{"compound": "NaFePO4", "space_group": "Pnma", "method": "r2SCAN+U", "nearest neighbours (P–O) [Å]": 1.53, "nearest neighbours (Fe–O) [Å]": 2.00, "nearest neighbours (Na–O) [Å]": 2.32}
{"compound": "FeIrO6Sr", "space_group": "No. 149", "method": "r2SCAN+U", "nearest neighbours (Ir–O) [Å]": 1.92, "nearest neighbours (Fe–O) [Å]": 1.95, "nearest neighbours (Sr–O) [Å]": 2.51}
{"compound": "AgNiAuO4", "space_group": "Imma", "method": "r2SCAN+U", "nearest neighbours (Au–O) [Å]": 2.02, "nearest neighbours (Ni–O) [Å]": 2.02, "nearest neighbours (Ag–O) [Å]": 2.19}
{"compound": "α-O7P2Sr2", "method": "r2SCAN", "nearest neighbours (P–O) [Å]": 1.51, "nearest neighbours (Sr–O) [Å]": 2.39}
{"compound": "zinc blende MnS", "method": "r2SCAN", "nearest neighbours (Mn–S) [Å]": 2.40}
{"compound": "HfSiS", "space_group": "P4/nmm", "method": "r2SCAN", "nearest neighbours (Si–Si) [Å]": 2.49, "nearest neighbours (Hf–S) [Å]": 2.65}
{"compound": "Ag2MgSe4Sn", "space_group": "No. 82", "method": "r2SCAN+rVV10", "nearest neighbours (Sn–Se) [Å]": 2.55, "nearest neighbours (Mg–Se) [Å]": 2.56, "nearest neighbours (Ag–Se) [Å]": 2.63}
{"compound": "Ga2AlTe3", "space_group": "C2/m", "method": "r2SCAN+rVV10", "nearest neighbours (Ga–Ga) [Å]": 2.43, "nearest neighbours (Ga–Al) [Å]": 2.47, "nearest neighbours (Al–Te) [Å]": 2.64, "nearest neighbours (Ga–Te) [Å]": 2.67}
{"compound": "Pb3Zn3(TeO6)(PO4)2", "space_group": "P321", "method": "r2SCAN", "nearest neighbours (P–O) [Å]": 1.52, "nearest neighbours (Zn–O) [Å]": 1.92, "nearest neighbours (Te–O) [Å]": 1.93, "nearest neighbours (Pb–O) [Å]": 2.36}
{"compound": "Bi3ScO6", "space_group": "R-3", "method": "r2SCAN", "nearest neighbours (Sc–O) [Å]": 2.12, "nearest neighbours (Bi–O) [Å]": 2.13}
{"compound": "Pb3O4", "space_group": "Pbam", "method": "r2SCAN", "nearest neighbours (Pb–O) [Å]": 2.16}
{"compound": "CrMoO4", "space_group": "Cmmm", "method": "r2SCAN+U", "nearest neighbours (Mo–O) [Å]": 1.91, "nearest neighbours (Cr–O) [Å]": 1.97}